Computed values

an Ag16PbMg7Ge8Se32(001) slab (P1, No. 1) was studied in DFT-r2SCAN, where its surface energy equals 0.41 J/m².